ωB97M-V//r2SCAN+rVV10 predicts that the reaction Al-O-H* + HfCl4 → Al-O-HfCl3* + HCl (next cycle's ligand exchange; following O-H* + AlMe3 → O-AlMe2* + CH4 and then O-AlMe2* + H2O → O-AlMe(OH)* + CH4 and then O-AlMe(OH)* + H2O → O-Al(OH)2* + CH4; the grafted Al is bonded to one O and one OH of the surface) on silanol-terminated SiO2(101) in the α-cristobalite structure, α_OH = 4.9 OH/nm² (single silanols only) (periodic surface cell, 1.63 nm²) (remark: r2SCAN+rVV10 missed its lab check on barriers) has an activation barrier (from the adsorbed state) of 1.06 eV, a transition-state energy (relative to the separated reactants) of -0.77 eV, a reverse barrier (from the adsorbed products) of 0.04 eV and an overall barrier (largest rise from any state to a later one, desorption included) of 1.34 eV.
r2SCAN+rVV10 + spin-orbit coupling gives the Ti_Mo-V_S defect pair in a free-standing 2H-MoS2 monolayer (remark: such values missed their lab check) a transition level above valence band (-1/-2) of 1.80 eV, a transition level below conduction band (-1/-2) of -0.07 eV and a transition level relative to the vacuum level (-1/-2) of -4.32 eV.
rev-vdW-DF2//r2SCAN+rVV10 predicts that the reaction HfCl4 → HfCl3* + Cl* (opening one of the surface's Si-N bonds) on amorphous Si3N4 surface with 4.3 F atoms and 4.3 NH groups per nm² (simulation cell cross-section 1.16 nm²) (remark: r2SCAN+rVV10 missed its lab check on barriers; its edge-sharing tetrahedra may be unusually reactive; one patch of a glass that a learned potential made; the saddle covers only part of the step; the slab has a lower form) has an activation barrier (from the adsorbed state) of 1.14 eV and a transition-state energy (relative to the separated reactants) of 0.35 eV.
r2SCAN+rVV10//rev-vdW-DF2 predicts that the reaction Ru(cyclo[CH2CHCHCHCHCH])(PhEt)* → Ru(PhEt)* + cyclo[CH2CHCHCHCHCH]* on Ru(0001) (PhEt: ethylbenzene) (remark: the same calculation in rev-vdW-DF2 missed its lab check; the saddle has no imaginary mode on a rigid slab; the barrier may be far too high, as the path may not begin at the reactant's lowest pose; DFT didn't follow the whole path) has an activation barrier from the adsorbed reactant of 1.22 eV.